Formula & Case & Theory & Remark & E_seg at the most stable site (reference: most stable site in bulk Ru, negative = bound) [eV] \\
\hline
Sc-decorated Σ7 (213̄0)[0001] STGB of HCP Ru & 1.64 solute atoms/nm² & GGA-PBEsol & the same calculation in r2SCAN missed its lab check & -2.11 \\